Calculated properties

Task: estimate the PBEsol (partly with r2SCAN force constants) + T-matrix and Boltzmann transport result for the Sc_{C} defect in cubic diamond (C) (charge state +1, free-carrier scattering neglected, defect concentration 1 × 10²⁰ cm⁻³, T = 300 K, RTA) (remark: the same calculation in r2SCAN missed its lab check on dopants that give free carriers; rough, as its electronic state depends on the k-points; rough, as it relaxed to another structure than r2SCAN's; that move may be an artifact of one k-point; rough, as its distortion may be an artifact of one k-point).
Answer: phonon frequency at 50% cumulative lattice thermal conductivity 4.6 THz and phonon mean free path at 50% cumulative thermal conductivity 1200 nm

Task: estimate the DFT-PBEsol result for (In, Y)-codoped w-AlN with In on 16.7% and Y on 16.7% of cation sites (zero stress, one Al32In8Y8N48 special quasirandom structure (SQS)).
Answer: open-circuit longitudinal sound velocity along the c axis 7.95 km s⁻¹

Q: What does PBEsol on rescaled r2SCAN geometries give for a freestanding (0001) thin film (t = 1.75 nm) of MoP in P-6m2 (11 atomic layers, Mo-terminated on both sides, ordered F adlayer of 5.5 atoms/nm² on the top surface, T = 300 K, transport along [11-20]) (remark: not checked against measurements)?
A: The width-normalised Sharvin conductance GSh/W is 12.7 G₀/nm, the area-specific ballistic conductance G_bal/A is 0.566 ×10¹⁵ S/m², the ratio of ballistic conductance per cross-sectional area to that of the bulk is 0.901, the conductivity ratio σ/σ_bulk assuming equal, constant relaxation times is 0.515 and the ballistic conductance ratio G/G_clean (same crystallographic direction) is 0.907.

Q: What does ωB97M-V//ωB97X-D3(BJ) give for the gas-phase ion-pair formation e⁻ + CF3COMe → CF3C(O)CH2⁺ (rearranged) + H⁻ + e⁻ (parent molecule: 1,1,1-trifluoroacetone) (remark: not checked against measurements)?
A: The thermodynamic threshold (T = 0 K) is 12.90 eV.

Q: What does DFT-r2SCAN give for a Zn atom (neighbours O at 2.00, 2.01, 2.05 and 2.08 Å; H at 1.68 Å; nearest metal Zn at 2.80 Å; 1.68 Å from the defect) at interstitial H (charge 0; as H on metal; nearest metals Zn at 1.7 Å, Zn at 2.0 Å, Zn at 2.2 Å, Zn at 2.7 Å and Zn at 2.8 Å) in a-InZnO (In:Zn = 1:3) (remark: a learned potential made the glass; the structure isn't a minimum in HSE06; the isotropic part lacks core polarization; this form is never the stable one in HSE06)?
A: The isotropic HFCC of ⁶⁷Zn is -4.5 MHz, the principal ⁶⁷Zn hyperfine coupling constant of smallest magnitude is -6.5 MHz, the principal ⁶⁷Zn HFCC (middle in magnitude) is 13.5 MHz and the zinc-67 principal hyperfine parameter A of largest magnitude is -20.5 MHz.

Task: estimate the HISS result for Cl_O in amorphous In-Ga oxide (In:Ga = 1:1) (remark: a learned potential made the glass; not checked against measurements).
Answer: intersite standard deviation of the energy change on filling the oxygen vacancy (per ½Cl2 consumed, vacant site charge +2, filled site charge +1, εF at the CBM) 0.74 eV

Q: What does r2SCAN+rVV10 give for an N atom (bonded to 2 H and N, and to Si of the surface) of intact adsorbed N2H4 on dehydrated a-SiO2 (strained, exposed Si sites, 1.4 free OH nm⁻²) (surface coverage 0.69 nm⁻²) (remark: one small patch, and a learned potential made the glass; the surface is metastable, as it has a lower form)?
A: The d_N-H is 1.02 Å, the N-N bond distance is 1.46 Å, the nitrogen–silicon bond distance to the surface is 1.90 Å and the height above the topmost non-hydrogen atom of the adsorbate-free surface is 0.2 Å.

Q: What does DFT-PBEsol give for vacancy-compensated Gd-doped Pca2₁ ZrO2, Gd on 6.25% of cation sites and vacancies on 1.56% of O sites ((111) film, -2% biaxial strain, one Zr30Gd2O63 SQS, lowest-barrier unconstrained switching path found, 32 f.u.) (remark: not checked against measurements; the polar phase is strongly distorted)?
A: The barrier height for polarization switching is 18.9 meV per formula unit.

Q: What does HISS give for an N vacancy near the interface of Si3N4 on the polar faces of Al0.25Ga0.75N (Al0.25Ga0.75N side of interface 2, the N-face (000-1) of Al0.25Ga0.75N facing Si3N4, 0.8 Å in, 3 Ga and 1 Si neighbours) (remark: one site in one model; the same calculation in HSE06 missed its lab check)?
A: The ε(+3/+1) − E_VBM, Al0.25Ga0.75N is 1.14 eV, the ε(+1/0) − E_VBM, Al0.25Ga0.75N is 3.32 eV and the ε(0/-1) − E_VBM, Al0.25Ga0.75N is 3.46 eV.

Task: estimate the r2SCAN+rVV10 result for an antiparallel bilayer of ZrS2 on GaSe sliding from AbbA BaC to AbbA CbA stacking (stacking order: bottom → top, anions: uppercase, in-plane lattices: strained to match) (remark: not checked against measurements; the shear stress is rough).
Answer: peak interlayer shear stress (out of AbbA CbA stacking) 341 MPa

Task: estimate the DFT (LDA) result for wurtzite GaN with Nd on 8.33% of the cation sites (stress-free, one quasi-random Ga44Nd4N48 cell, uniform polarization reversal through the layered hexagonal structure) (remark: not checked against measurements).
Answer: barrier height for polarization switching 420.7 meV per formula unit, ΔE(reversed − initial), same dopant site occupancy 0.8 meV per formula unit and spontaneous polarization Ps (half the switched charge along c) 128.9 μC/cm2

Task: estimate the scalar-relativistic r2SCAN result for an isolated pair of neutral H and He atoms (lowest electronic state found, relative to the separate atoms) (remark: not checked against measurements).
Answer: interaction energy at a separation of 0.6 Å 6.125 eV, interaction energy at a separation of 0.7 Å 4.418 eV, interaction energy at a separation of 0.8 Å 3.271 eV, interaction energy at a separation of 0.9 Å 2.441 eV, interaction energy at a separation of 1 Å 1.824 eV and interaction energy at a separation of 1.1 Å 1.362 eV

Task: estimate the a mean-field microkinetic model on optB88-vdW//rev-vdW-DF2 (worse than guessing on published processes) result for thermal ALD Ru on Ru(0001), pulse sequence [RuCl2(CO)3]2 → CH3CH2OH (doses: 10 Pa for 2 s then 100 Pa for 10 s, with 5 s purges) (remark: this model missed its lab check; the model has no sink for the precursor's carbon, so any that stays limits growth; no growth of Ru; that may be false, as this functional puts deposition too far uphill).
Answer: net Ru deposition per ALD cycle at 100 °C 0.00 atoms/nm² and net Ru deposition per ALD cycle at 200 °C 0.00 atoms/nm²

Task: estimate the DFT-r2SCAN result for vacancy-compensated Bi-doped Pca2₁ ZrO2, Bi on 6.25% of cation sites and vacancies on 1.56% of O sites (stress-free, single Zr30Bi2O63 special quasirandom structure, collective polarization reversal through the Pbcm intermediate with oxygen crossing the cation planes) (remark: the same calculation in r2SCAN+rVV10 missed its lab check; real films switch at far lower fields).
Answer: intrinsic Ec from the steepest slope of the path (forward) 15.4 MV/cm and theoretical intrinsic coercivity from the steepest slope of the polarization-reversal path, backward 13.8 MV/cm

Q: What does HSE06 + Boltzmann transport with a constant mean free path give for InBi in P4/nmm (r2SCAN structure) (remark: not checked against measurements; without dispersion, so weakly bound layers or chains may lie too far apart)?
A: The three-axis average of the transverse orbital MR at a field-mean free path product of 100 T nm is 4.3 %, the three-axis average of the transverse orbital MR at a field-mean free path product of 1000 T nm is 120 %, the orbital LMR at B × MFP = 100 T nm (mean of three axes) is 2.1 % and the orbital LMR at B × MFP = 1000 T nm (mean of three axes) is 27 %.

Task: estimate the ωB97M-V/SMD//B3LYP-D4 result for the intermediate in the aqueous cleavage of the Si-H bond of Si(OH)-H on an edge of a ten-atom cage cut from silicon and capped with H, as on a (100) face (a cluster model of silicon) by HF (3 further explicit waters, etchant at 1 mol/L, associative path; at this point: adduct).
Answer: Wiberg bond order between the central Si and the leaving H 0.86, intrinsic atomic orbital partial charge on the central silicon atom 0.94 e, q_IAO(leaving H) -0.19 e and new-bond Si–F Wiberg index 0.35

Q: What does RPBE//rev-vdW-DF2 give for the reaction Ti(CH3)Cl3* + H* → TiCl3* + CH4* on Al-terminated γ-TiAl(110) (remark: this method puts whole depositions too far uphill; may include the slab's own magnetism)?
A: The reaction energy with each species adsorbed separately is -0.19 eV.

Task: estimate the r2SCAN-D4//PBE0-D3(BJ) result for the gas-phase reaction Ga(nBu)Cl2 → GaCl2 + nBu (remark: not checked against measurements).
Answer: bond dissociation energy at 298 K (as an enthalpy) 278.7 kJ mol⁻¹

Task: estimate the r2SCAN+rVV10 result for polar orthorhombic (Pca21) HfO2 with Lu on 3.12% of the cation sites and Ta on 3.12% of the cation sites (stress-free, one quasi-random Hf30LuTaO64 cell).
Answer: effective coordination of O atoms 3.4 and mean interatomic distance from O to its bonded neighbors 2.129 Å

Task: estimate the HSE06 (partly with r2SCAN force constants) + T-matrix and Boltzmann transport result for the Cu_{In} defect in ZB InP (-2 charge state, 1 × 10²⁰ defects per cm³, excluding phonon scattering by free carriers) (remark: the same calculation in r2SCAN missed its lab check on dopants that give free carriers; the defect's scattering is probably a little low; the change in the bonds probably reaches beyond the atoms calculated).
Answer: average defect scattering rate of 0.5 THz phonons from the force-constant difference alone 0.012 ns⁻¹, average defect scattering rate of 1 THz phonons from the force-constant difference alone 0.30 ns⁻¹, average defect scattering rate of 1.5 THz phonons from the force-constant difference alone 2.3 ns⁻¹, average defect scattering rate of 2 THz phonons from the force-constant difference alone 14 ns⁻¹ and average defect scattering rate of 3 THz phonons from the force-constant difference alone 36 ns⁻¹

Task: estimate the PBE0-D3(BJ)/SMD//B3LYP-D4 result for acid hydrolysis of the Sc–O bond in the Sc2O3 cluster model Sc(OH)2(H2O)-OSc(OH)2(H2O) by aqueous H3O⁺ (with 3 extra water molecules treated explicitly, 1 mol L⁻¹ etchant, via hydrolysis) (remark: this method missed its lab check; the change with temperature is unreliable; the metal has fewer neighbors than in many solids, so may react far more easily than its film; the metal may hold too few waters; ωB97M-V's barriers on metals are below measured ones; forms with a further bridge, which can be much lower, were left out).
Answer: log10 of the per-bond transition state theory rate in s⁻¹ at 80 °C in 1 M etchant 4.6 and log10 of the per-bond transition state theory rate in s⁻¹ at 160 °C in 1 M etchant 5.6

Task: estimate the PBEsol on r2SCAN+rVV10 geometries result for O-site co-substituted SrTiO3 perovskite (1 N + 1 F, 4-f.u. cell) (most stable of the arrangements considered, mechanically free, symmetry Pm, pseudocubic a, b, c from shortest to longest) (remark: not checked against measurements; functionals give different space groups).
Answer: avg. F Born effective charge (BEC, aa component) -1.30 e, bb component of the Born effective charge tensor averaged over F sites -1.43 e and average c-axis Born charge of fluorine -2.48 e

Q: What does DFT-r2SCAN give for H interstitial in 5:1:6 (In:Ga:Zn) amorphous In-Ga-Zn oxide (charge state 0, H bonded to Zn (1.70 Å) and In (2.28 Å), closest O 2.39 Å away from H) (remark: a learned potential made the glass)?
A: The H Bader charge is -0.22 e.

Q: What does DFT-r2SCAN give for a Ga atom (bonded to 4 O; 2.80 Å from the defect) at an O vacancy holding two H (charge +2; as one H on metal and a hydroxyl; the missing O was bonded to 3 Ga; nearest metals Ga at 1.6 Å, Ga at 2.0 Å, Ga at 2.3 Å, Zn at 3.1 Å and Ga at 3.2 Å) in a-GaZnO (Ga:Zn = 2:1) (remark: such values missed their lab check; a learned potential made the glass)?
A: The quadrupole interaction constant C_Q of the ⁷¹Ga nucleus is -9.5 MHz and the quadrupolar asymmetry is 0.53.